With DFT-PBEsol, we obtain for S substituting for Sc at the Σ5 (210)[001] symmetric tilt grain boundary in L12 Al3Sc (one solute atom per 1.12 nm²) (remark: not checked against measurements; the solute relaxes over 1 Å off that site) a solute segregation energy to the energetically preferred site from a substitutional site in bulk Al3Sc (negative if bound) of -1.28 eV. Calculations on Ru(10-11) with adsorbed cyclo-C(CC)CCCCHCH with RPBE//rev-vdW-DF2 (remark: the same calculation in rev-vdW-DF2 missed its lab check) yield an E_f (vs. CH4(g), H2(g)) of 11.80 eV. Calculations on one N2 molecule in phosphosilicate glass with one P to eight Si (modelled as Si32P4O74) (at one cell's lowest site, centred 3.25 Å from the nearest atom of the undisturbed glass, closest contact N to O 3.13 Å, at rest) with r2SCAN+rVV10 (remark: the glass is a bond-switching model) yield a maximum guest harmonic frequency in the frozen-host approximation of 2500 1/cm, an ω_harm of the guest (2nd highest mode, fixed host) of 90 1/cm, a 3rd highest harmonic eigenfrequency of the guest with the glass immobilised of 90 1/cm, a harmonic vibrational frequency of the guest's 4th highest mode with the glass atoms frozen of 60 1/cm, a harmonic vibrational frequency of the guest's 5th highest mode with the glass atoms frozen of 40 1/cm and a harmonic vibrational frequency of the guest's 6th highest mode with the glass atoms frozen of 30 1/cm. With HSE06 on r2SCAN geometries, we obtain for an O atom (neighbours Ga at 1.84 Å (which has 4 O), Ga at 1.86 Å (3 O), Ga at 2.13 Å (5 O); 3.26 Å from the defect) at an O vacancy (charge +1; the missing O was bonded to 2 Ga; nearest metals Ga at 1.8 Å, Ga at 1.9 Å, Ga at 2.6 Å, Ga at 3.6 Å and Ga at 3.6 Å) in glassy Ga2O3 (remark: not checked against measurements; a learned potential made the glass; the structure isn't a minimum in HSE06; this form is never the stable one in HSE06) a Fermi contact coupling A_iso of ¹⁷O of -15.5 MHz, an oxygen-17 principal hyperfine parameter A of smallest magnitude of -8.0 MHz, a ¹⁷O hyperfine coupling Ayy (intermediate-magnitude principal value) of -8.5 MHz and a principal value of A(¹⁷O) with the largest magnitude of -30.1 MHz. Calculations on the reaction Hf* + 4 F* + HBr(g) → HfF3Br(g) + HF(g) at the added Hf atom (originally bonded to 6 F) on HfF4(100) with an extra HfF4 formula unit (periodic surface cell, 1.52 nm² in area) with rev-vdW-DF2//r2SCAN+rVV10 (remark: r2SCAN+rVV10 missed its lab check on which materials etch) yield an energy change of the overall reaction per etched atom of 1.60 eV. With rev-vdW-DF2//r2SCAN+rVV10, we obtain for the etch step (*O)Si(CH3)3 + HBr(g) → (*O)SiBr(CH3)2 + CH4(g) (HBr replacing CH3) on α-cristobalite SiO2(101) with surface densities of 2.4 × 10^14 cm⁻² OSiMe3 and 2.4 × 10^14 cm⁻² OH (periodic surface cell, 1.63 nm² in area) (remark: r2SCAN+rVV10 missed its lab check on barriers) a forward activation barrier starting from the adsorbed reactant of 1.30 eV, a relative energy of the transition state, with the separated reactants as zero of 1.03 eV, an energy barrier of the back reaction from the adsorbed products of 2.25 eV and an overall activation energy with desorption included, taken as the largest climb from any state to a later one of 1.30 eV. With a collision-limit estimate on CCSD(T)//PBE0-D3(BJ), we obtain for the gas-phase reaction [AlMe2(NMe2)]2 → 2 AlMe2(NMe2) (remark: not checked against measurements) a log10 of the upper-bound first-order rate constant (s⁻¹) in the high-pressure limit at 200 °C of -4.5, a log10 of the upper-bound first-order rate constant (s⁻¹) in the high-pressure limit at 300 °C of -0.3 and a log10 of the upper-bound first-order rate constant (s⁻¹) in the high-pressure limit at 400 °C of 2.7. With r2SCAN+rVV10//rev-vdW-DF2, we obtain for TaCl3 adsorbed on the N-terminated (10-11) surface of ε-TaN (remark: the same calculation in rev-vdW-DF2 missed its lab check on binding energies) a harmonic Gibbs free energy of adsorption at 10 Pa and 200 °C of -4.50 eV, a harmonic Gibbs free energy of adsorption at 10 Pa and 300 °C of -4.23 eV and a harmonic Gibbs free energy of adsorption at 10 Pa and 400 °C of -3.96 eV. With optB88-vdW//rev-vdW-DF2, we obtain for CH3CH2CH2CH2 on the (110) surface of molybdenum (remark: the same calculation in rev-vdW-DF2 missed its lab check) an E_f (vs. CH4(g), H2(g)) of 1.49 eV. Calculations on a C-for-O substitution in monoclinic hafnium dioxide (charge -2, at a 4-fold site of O, C1 symmetry, local vibrational mode: the only one) with HSE06 at r2SCAN's lattice (remark: its lab check passed, but had no case like this; may lie within the host's longitudinal optical band) yield a harm. freq. of 863 1/cm. Calculations on CC(O)CHCO on the (0001) surface of cobalt with rev-vdW-DF2 yield a net Bader charge of the adsorbate of -1.44 e, a work function change upon adsorption at one adsorbate per 0.85 nm² of 0.11 eV and a highest unscaled harmonic adsorbate frequency ω_max of 3073 1/cm. With ωB97M-V/SMD//B3LYP-D4, we obtain for aqueous Si-Ge scission with HF2⁻ as the etching species (SiH(OH)2-GeH3 cluster for SiGe) (plus 3 explicit H2O, etchant conc. 1 M, proceeding associatively) (remark: this method missed its lab check) a ΔEel(separated reactants → product complex) of -153.8 kJ/mol.